{"compound": "monoclinic Na3ErCl6 (sodium erbium chloride)", "space_group": "P21/c, monoclinic", "system": "(010) surface, t_film = 3.6 Å", "method": "HISS", "net magnetic moment μ [μB per atom]": 0.30}